| compound | symmetry | system | method | remark | result |
|---|---|---|---|---|---|
| brownmillerite In2O5Sr2 | No. 46 | - | Boltzmann equation in r2SCAN | - | wave-like tunneling fraction of the lattice thermal conductivity at 300 K from the Boltzmann transport equation with r2SCAN 18.55 %; κL anisotropy (max/min) at 300 K from the r²SCAN phonon BTE 1.09; r2SCAN BTE phonon thermal conductivity κph in the direction of poorest heat conduction at 300 K 2.39 W/(m K); average relative linewidth ⟨Γ/ω⟩ at 300 K from the r2SCAN phonon Boltzmann equation 4.05 %; mean phonon thermal conductivity at 300 K calculated with the r2SCAN functional 2.5 W/(m K) |
| IrNaO3 | No. 63 | - | Ziman's formula (on r2SCAN's electron-phonon coupling, with PBEsol's spin-orbit correction) | - | (1/ρ)(dρ/dT) of the phonon-limited resistivity at 300 K in r2SCAN with any SOC correction 0.482 % per K |
| Pm3CO2 | C2/c | - | phonons alone in r2SCAN, at 300 K | - | r2SCAN electron mean free path at 300 K 8.9 nm |
| Ag2BGaSe4 | No. 82 | - | HSE06 | - | theoretical bandgap energy 2.0 eV |
| HfO5Sc2 | No. 36 | - | HSE06 | - | theoretical smallest direct gap 6.58 eV |
| CuNaTe(0 0 1) | No. 129 | - | r2SCAN+rVV10 | - | E_surf 0.3 J m⁻² |
| C4MoNTi4 | No. 166 | - | r2SCAN+rVV10 | - | width of the photon-energy interval showing hyperbolic behaviour 0.00 eV; CIE 1976 a,b chroma 5; L* 67; CIELAB a* 2; CIELAB b* -5; lowest plasma energy Ep over electric-field directions 3.72 eV |
| HfSTe | No. 156 | - | r2SCAN+rVV10, from the Fermi surface | - | average plasma frequency 0.31 eV |
| Cu2Ga2SSe3 | No. 5 | temperature: 300 | HSE06 | - | c-axis lattice thermal conductivity at 300 K from the Boltzmann transport equation with HSE06 5.70 W/(m K) |
| triclinic La2O9W2 | - | - | HSE06 | - | theoretical bandgap energy 4.5 eV |
| NiO6TeTi(0001) | No. 163 | - | r2SCAN+U | - | E_surf 0.7 J m⁻² |
| Ca2Pd6As3 | P-62m | - | r2SCAN | - | volume per atom 18 Å³ per atom |
| Li2O4W | No. 227 | temperature: 600, bands: hse06, carriers: electrons, doping: 19 | AMSET without the carriers' screening of phonons (r2SCAN's bands fitted to HSE06's, with spin-orbit coupling) | - | S (AMSET, ne = 10¹⁹ cm⁻³, T = 600 K) -555 μV K⁻¹; maximum n-type power factor at 600 K (AMSET) 1.9 μW/(cm K²); n-type PF_max at 600 K (AMSET, best axis) 1.9 μW/(cm K²); best-to-worst-axis S²σ ratio at 600 K from AMSET, at the electron concentration that maximizes the best-axis S²σ 1.0; peak dimensionless figure of merit for electron carriers at 600 K with an assumed phonon thermal conductivity κph 0.11 |
| Mo8NbW2(5 1 -1) | No. 12 | - | r2SCAN | - | workfunction 4.5 eV |
| N5Y6 | No. 12 | gap: HSE06 | an index that was given by hand | with an index that was given by hand | best focus (BF) difference between two pitches on the photomask 10.9 nm; layer thickness d (OD = 3, λ = 193 nm) 86 nm; contrast for dense lines and spaces on the mask 100 %; index of refraction of the film at 193 nm 3.80 |
| AlInMnS4 | No. 82 | - | HSE06 | - | theoretical smallest direct gap 3.28 eV |
| Ge2Se3 | R-3m | - | vdW-DF-cx | - | heat of formation -0.2 eV atom⁻¹ |
| monoclinic AsFeO4(0 1 1) | - | - | r2SCAN+U | - | E_surf 0.7 J m⁻² |
| A15 GaNb3(2 1 0) | - | - | r2SCAN | - | E_surf 2.1 J m⁻² |
| NdIr3B2 | P6/mmm | - | r2SCAN | - | crystal density 15.00 g/cc; formation energy ΔEcp relative to the most competing phases 31 meV atom⁻¹; DOS(EF) 0.36 per eV per atom |
| K3Ca(BO3)2 | C2/m | - | r2SCAN | - | theoretical bandgap energy 0.0 eV |
| Zr3Al2O | P4/mbm | - | r2SCAN | - | heat of formation -1.2 eV atom⁻¹ |
| Ti3Se2S4 | P3m1 | - | r2SCAN+D4 | only rough, in a semimetal | plasma frequency anisotropy ωp,mid/ωp,max along the principal axes 1 |
| LuPdSn | No. 189 | - | isotropic Eliashberg theory in r2SCAN | - | superconducting critical temperature Tc from the isotropic Eliashberg equations 0.0 K |
| Fe2Mn13 | No. 2 | - | r2SCAN+DMFT at 600 K with a fixed double counting | - | sensitivity of the electrical resistivity to a factor-of-ten decrease in the assumed scattering rate 4 %; thermoelectric power factor S²σ of the paramagnetic phase at 600 K from DMFT 0.1 μW/(cm K²); electronic contribution to the thermal conductivity of the paramagnetic phase at 600 K (DMFT) 12.2 W/(m K) |
| CoCrO4 | No. 63 | - | Boltzmann equation in the hybrid HSE06 | - | off-diagonal share of the lattice thermal conductivity at 300 K in an HSE06 BTE calculation 4.91 %; mean relative phonon linewidth at 300 K (BTE, HSE06) 2.35 % |
| As2Mg2Zn | No. 156 | element: Mg | r2SCAN+rVV10, harmonic | - | r2SCAN frequency of the lowest optical mode at Γ (negative values denote imaginary frequencies) 96 cm^-1; highest q = 0 phonon frequency from the analytic part of the r2SCAN dynamical matrix 310 cm^-1; r2SCAN minimum phonon frequency ω_min over cell-doubling modes (< 0 if imaginary) 48 cm^-1; r2SCAN imaginary soft-mode frequency (most negative value, 0 if none) 0 cm^-1; r²SCAN maximum phonon frequency ω_max 327 cm^-1; r²SCAN mean phonon frequency 171 cm^-1 |
| Cs2ZnZrSe4 | Fddd | temperature: 300 | HSE06 | - | lattice contribution to the thermal conductivity at 300 K, maximum over all directions (Boltzmann transport, HSE06) 1.02 W/(m K); average isotopically pure lattice thermal conductivity at 300 K (BTE, HSE06) 0.47 W/(m K); τ_4ph⁻¹/τ_tot⁻¹ for heat-carrying phonons at T = 300 K (HSE06, Boltzmann equation) 23.6 %; κ-weighted median phonon MFP (HSE06, BTE, 300 K) 3.8 nm; lattice thermal conductivity along the a axis at 300 K from the Boltzmann transport equation with HSE06 1.02 W/(m K); κ_lat along the b axis at 300 K from the phonon Boltzmann equation in HSE06 0.20 W/(m K) |
| La5AsS4 | I4/mmm | start: PBEsol | G0W0@PBEsol | - | excited-electron lifetime at 2 eV from one-shot GW on top of PBEsol 4.6 fs; inelastic mean free path λ for electrons at 2 eV from one-shot GW with a PBEsol starting point 0.3 nm; G0W0/PBEsol hot-hole lifetime at 2 eV 9.6 fs; hot-hole inelastic scattering length at 2 eV by G0W0 starting from PBEsol 2.54 nm; inelastic mean free path λ for electrons at 5 eV from one-shot GW with a PBEsol starting point 0.6 nm |
| YInN2 | Pmma | - | r2SCAN | - | elastic shear modulus 50 GPa; tensile modulus 134 GPa |
| Pd7Tl | No. 225 | - | the bands' velocities (r2SCAN, with PBEsol's spin-orbit correction) | - | plasma frequency ωp (r²SCAN, with any spin-orbit correction) 3.97 eV |
| O4Pd2Pr | No. 88 | - | r2SCAN, from the optical spectrum | - | ωp,intra 2.24 eV |